{"formula": "antiparallel bilayer of GaSe-type AlSe on GaSe in AbbA BaaB stacking", "case": "sites lettered from the bottom, anions in capitals, strained to a common lattice", "xc": "r²SCAN+rVV10", "remark": "not checked against measurements", "VBM relative to the vacuum level above (at 0.18 of the way from Γ to K) [eV]": -5.770, "proportion of the valence-band-edge state localised in layer 1 from the bottom [%]": 59, "proportion of the valence-band-edge state localised in layer 2 from the bottom [%]": 41, "conduction band minimum at M relative to the top vacuum level [eV]": -3.835, "fraction of the CBM probability density in layer 1 from the bottom [%]": 12, "fraction of the CBM probability density in layer 2 from the bottom [%]": 88}
{"formula": "a parallel bilayer of CdI2-type ZnBr2 on SnS2 in AbC BcA stacking", "case": "sites lettered from the bottom, anions in capitals, strained to a common lattice", "xc": "optB86b-vdW", "remark": "not checked against measurements", "valence band maximum with respect to the top-surface vacuum level [eV]": -6.852, "energy of the conduction band bottom with the top-side vacuum level set to zero [eV]": -5.359}
{"formula": "3-layer stack of α-In2Se3-type In2S3 (fourfold side down) in AbBcA BcCaB CaAbC stacking", "case": "sites lettered from the bottom, anions in capitals", "xc": "rev-vdW-DF2", "remark": "not checked against measurements; rough, as the gap is nearly or fully closed", "valence band maximum with respect to the top-surface vacuum level [eV]": -7.194, "energy of the conduction band bottom with the top-side vacuum level set to zero [eV]": -7.242}
{"formula": "a bilayer of GaSe-type GaInSe2 (Se-In-Ga-Se from the bottom) on SnSe2 in AbC AccA stacking", "case": "sites lettered from the bottom, anions in capitals, strained to a common lattice", "xc": "HSE06 on r²SCAN+rVV10 geometries", "remark": "not checked against measurements", "VBM relative to the vacuum level above (at 0.25 of the way from Γ to K) [eV]": -6.152, "proportion of the valence-band-edge state localised in layer 1 from the bottom [%]": 24, "proportion of the valence-band-edge state localised in layer 2 from the bottom [%]": 76, "conduction band minimum at M relative to the top vacuum level [eV]": -4.791, "fraction of the CBM probability density in layer 1 from the bottom [%]": 97, "fraction of the CBM probability density in layer 2 from the bottom [%]": 3}
{"formula": "antiparallel two-layer stack with ZrSe2 below, CdCl2 above and atomic planes ordered AbC AcB from the bottom up", "case": "sites lettered from the bottom, anions in capitals, strained to a common lattice", "xc": "rev-vdW-DF2", "remark": "not checked against measurements", "valence band maximum with respect to the top-surface vacuum level [eV]": -5.738, "energy of the conduction band bottom with the top-side vacuum level set to zero [eV]": -5.256}
{"formula": "monolayer GaSe on a polar monolayer of CuBiP2Se6", "case": "√3×√3 on 1×1 cells, rotated by 30°, the polar layer strained to fit, the polar layer's dipole towards GaSe, which lies on its side with the Cu", "xc": "r²SCAN+rVV10", "remark": "not checked against measurements", "valence band maximum relative to the vacuum above (at 0.50 of the way from Γ to M in the supercell's folded zone) [eV]": -5.670, "proportion of the valence-band-edge state localised in layer 1 from the bottom [%]": 92, "proportion of the valence-band-edge state localised in layer 2 from the bottom [%]": 8, "CBM energy vs. upper vacuum level (supercell Γ point) [eV]": -3.980, "fraction of the CBM probability density in layer 1 from the bottom [%]": 86, "fraction of the CBM probability density in layer 2 from the bottom [%]": 14}
{"formula": "α-In2Se3-type monolayer of AlInSeTe2 with Te-Al-Se-In-Te stacking from the bottom", "case": "the polar form is the one with its fourfold metal below, in the reversed form with its fourfold metal above, on the polar form's lattice", "xc": "r²SCAN+rVV10", "remark": "not checked against measurements", "top of the valence band at 0.14 of the distance from Γ to M referred to the vacuum level above [eV]": -4.969, "conduction band minimum at M relative to the top vacuum level [eV]": -3.406}
{"formula": "antiparallel-stacked heterobilayer of MgCl2 atop GaS with the stacking sequence AbbA BaC", "case": "sites lettered from the bottom, anions in capitals, strained to a common lattice", "xc": "HSE06 on r²SCAN+rVV10 geometries", "remark": "not checked against measurements", "VBM relative to the vacuum level above (at 0.25 of the way from Γ to K) [eV]": -6.688, "proportion of the valence-band-edge state localised in layer 1 from the bottom [%]": 98, "proportion of the valence-band-edge state localised in layer 2 from the bottom [%]": 2, "conduction band minimum at M relative to the top vacuum level [eV]": -3.479, "fraction of the CBM probability density in layer 1 from the bottom [%]": 99, "fraction of the CBM probability density in layer 2 from the bottom [%]": 1}